{"compound": "SnMgN2", "space_group": "Pna2_1", "system": "antisite N on the Sn sublattice (N_Sn)", "method": "r2SCAN with HSE06 band edges", "unpaired-electron count n_unp at a net charge of +1": 0.00, "unpaired-electron count n_unp at a net charge of 0": 1}